r²SCAN run on IrCu3 [P4/nmm], (100) surface, 4.0 Å film finished: average distance from each atom to its closest neighbor = 2.463 angstrom, separation of the film's two opposite outermost atomic planes = 2.565 angstrom, shortest interatomic distance = 2.442 angstrom